Calculated properties

Q: What does revPBE give for the (11-20) surface plane of CuPt-ordered Ga0.5Al0.5As (R3m) (8.0 Å thick film) (remark: doubtful: it includes the strain energy of another functional's geometry)?
A: The surface energy is 0.5 J/m2.

Task: estimate the DFT (PBEsol) result for the (1 0 0) surface plane of Ni3Ru (Pmmn) (8.2 Å thick film).
Answer: surface energy 2.3 J/m2

As measured, Ti (phase not stated) has a mean surface energy of 1.69 J/m² (at the melting point).
Q: What does EAM (force field) give for the (11-20) surface plane of omega-Ti (6.9 Å thick film)?
A: The surface energy is 1.2 J/m2.

When Ag (Fm-3m) is measured, the mean surface energy is 1.14 J/m² (crystal-vapor).
Q: What does SCC-DFTB (tight binding) give for the (11-20) surface of hcp Ag (P63/mmc) (7.3 Å film)?
A: The surface energy is 1.2 J/m2.

Task: estimate the DFT (PBE) result for the (0001) surface plane of Re (P6_3/mmc) (15.7 Å thick film).
Answer: surface energy 2.7 J/m2

Task: estimate the DFT (PBEsol) result for the (100) surface of Ag2NiSn (P4/nmm) (6.3 Å film).
Answer: surface energy 1.2 J/m2

Experiment gives Sn (I41/amd) a mean surface energy of 0.68 J/m² (at the melting point).
Task: estimate the BLYP result for the (1 1 0) surface plane of Sn (Fm-3m) (8.5 Å thick film) (remark: doubtful: it includes the strain energy of another functional's geometry).
Answer: surface energy 0.1 J/m2

Q: What does DFT-LDA give for the (1 0 0) surface plane of ordered Ga0.8Al0.2Sb (Imm2) (4.4 Å thick film) (remark: doubtful: it includes the strain energy of another functional's geometry)?
A: The surface energy is 0.6 J/m2.

Q: What does PET-MAD-S 1.6 (machine-learned potential) give for the (11-20) surface of TaMoCN (P3m1) (8.8 Å film)?
A: The surface energy is 2.4 J/m2.

Q: What does DFT (PBE) give for the (110) surface of NaI (Fm-3m) (11.3 Å film) (remark: doubtful: it includes the strain energy of another functional's geometry)?
A: The surface energy is 0.2 J/m2.

Task: estimate the RPBE result for the (001) surface of W2MoSi6 (C222) (19.8 Å film) (remark: doubtful: it includes the strain energy of another functional's geometry).
Answer: surface energy 1.9 J/m2

Q: What does DFT (PBEsol) give for the (1 0 1) surface plane of tetragonal PtO (5.3 Å thick film)?
A: The surface energy is 0.9 J/m2.

Task: estimate the PET-OMat-S (machine-learned potential) result for the (11-20) surface plane of ordered AlP0.8As0.2 (R3m) (7.8 Å thick film).
Answer: surface energy 0.8 J/m2

Q: What does DFT (PBE) give for the (1 0 0) surface plane of Ni4WHf (C2/m) (11.7 Å thick film) (remark: doubtful: it includes the strain energy of another functional's geometry)?
A: The surface energy is 2.6 J/m2.

Q: What does DFT (PBE) give for the (1 1 0) surface plane of AlSb (13.1 Å thick film) (remark: doubtful: it includes the strain energy of another functional's geometry)?
A: The surface energy is 0.5 J/m2.

Q: What does PET-OMat-S (machine-learned potential) give for the (100) surface of Pt2GeSi (Pmn21) (5.5 Å film)?
A: The surface energy is 1.2 J/m2.